compound & space group & case & theory & remark & calculated VBM–CBM gap [eV] \\
\hline
SnSe3 & P21/m & (100) surface, 16.8 Å film & HSE & doubtful: the gap is so narrow that the bands may be crossed or inverted & 0.14 \\